Computed values

Compound, Case, Functional, Quadrupole coupling eQVzz/h of ⁶⁷Zn [MHz], Net spin on the atom (in its Voronoi cell) [electrons]
ZnO, "copper at the zinc position adjacent to sodium at the zinc position, charge -1, spin 1/2, about Cs symmetry, nucleus: Zn with 4 O at 1.92 to 1.98 Å, 3.2 Å from the atom with the most spin, mean of 2 alike", DD-PBE0 on HSE06 geometries, -9.27, 0.002